Simulation summary

A 2D form of monoclinic Sb2S3 (No. 11) (2-layer stack) was studied in EV93, where its ionization energy equals 4.73 eV.
Within SCAN, the beta-cristobalite-type GeO2 (110) surface (No. 122) (5.4 Å thick film) is found to have an ionization energy of 8.35 eV.
Within r2SCAN+rVV10, the trigonal BaBi2O6 (10-11) surface (No. 162) (3.7 Å thick film) is found to have an ionization energy of 6.72 eV.
the rhombohedral Ga2AlB2As5 (11-20) surface (No. 160) (7.5 Å thick film) was studied in LDA, where its ionization energy equals 5.19 eV.